| Crystal | Space group | System | lab value | Theory | Remark | Result |
|---|---|---|---|---|---|---|
| MgSnS2 | P63mc | - | - | r²SCAN+rVV10 | without LO-TO splitting | highest optical phonon frequency at Γ 378 cm⁻¹ |
| Ga2O3 | Ia-3 | at 1.5 GPa | Ga2O3 (β, C2/m) at ambient pressure: electronic permittivity 3.6, refractive index 1.95 (at 589 nm) | r2SCAN | - | lowest q = 0 optical phonon frequency ν$_{opt}$ (minus sign if imaginary) 146.1 cm⁻¹; mean clamped-ion dielectric constant 3.903; directionally averaged long-wavelength refractive index 1.976; Δn (n$_{e}$ − n$_{o}$) 0.000 |
| Al$_{2}$B$_{2}$P$_{3}$As | #156 | [0001]–[11$\bar{2}$0] shear strain: +1.5% | - | r2SCAN | - | ⟨d$_{NN}$⟩ 2.125 angstrom; shortest B nearest-neighbour distance 1.985 angstrom; distance from boron to the furthest atom in its first coordination sphere 2.150 angstrom |
| CsHI$_{2}$ | #140 | - | - | EV93 | - | mean clamped-ion dielectric constant 3.068; directionally averaged long-wavelength refractive index 1.752; Δn (n$_{e}$ − n$_{o}$) -0.229 |
| TiWTaC$_{3}$ | #156 | - | - | r2SCAN | - | lowest q = 0 optical phonon frequency ν$_{opt}$ (minus sign if imaginary) 85.80 cm⁻¹ |
| CuPd$_{2}$In | #225 | - | - | PBEsol | - | computed electronic band gap 0.0 eV |
| Sc$_{2}$Si$_{3}$ | #44 | - | - | rSCAN | - | density of electronic states g(E) within roughly 0.2 eV on either side of the Fermi level 0.349 states/eV per atom |
| Cu$_{2}$VTe$_{2}$S$_{2}$ | #35 | - | - | r2SCAN | doubtful: it includes the strain energy of another functional's geometry | energy relative to the composition-weighted average of Cu$_{2}$VS$_{4}$ and Cu$_{2}$VTe$_{4}$ in their P$\bar{4}$2m forms -22.78 meV/atom |
| Hf$_{2}$Zr$_{3}$NbN$_{6}$ | #189 | - | - | PBEsol | - | volume 11 Å³/atom |
| SrCaMgAsSb | Cmc21 | - | - | PBEsol | doubtful | mean clamped-ion dielectric constant 9.844; directionally averaged long-wavelength refractive index 3.138 |
| CaInP | P3m1 | - | - | PET-OMat-S (machine-learned potential) | - | enthalpy of formation -0.7 eV/atom |
| ordered Ni$_{2}$Ge$_{0.5}$Si$_{0.5}$ | #123 | - | - | HSE06 | without LO-TO splitting | highest optical phonon frequency at Γ 420 cm⁻¹ |